Within transition-state theory on r2SCAN+rVV10 (no better than guessing on published processes), the initial uptake of tricarbonyl(trimethylenemethane)ruthenium after the inhibitor benzotriazole (100 Pa; a layer with a one-molecule gap in each cell wherever it stays) on clean TiN(100) vs. a-SiO2 with 4.1 OH/nm² (precursor supplied at 10 Pa) (remark: this method missed its lab check on sticking probabilities; first steps on ideal surfaces, not a film's selectivity; one patch of a glass that a learned potential made; the limits are for a further step that takes 1 s or no time; the reference surface relaxed to a lower form; the slab has a lower form; this approach missed its lab check on selectivity; uptake on SiO2 may be too low; uptake on TiN(100) is rough) is found to have a lower limit of log10(uptake rate on TiN(100) / uptake rate on SiO2) at 250 °C of -18.3, a lower limit of log10(uptake rate on TiN(100) / uptake rate on SiO2) at 350 °C of -17.5, an upper limit of lg(R_TiN(100)/R_SiO2) at T = 250 °C of -16.4 and an upper limit of lg(R_TiN(100)/R_SiO2) at T = 350 °C of -12.8.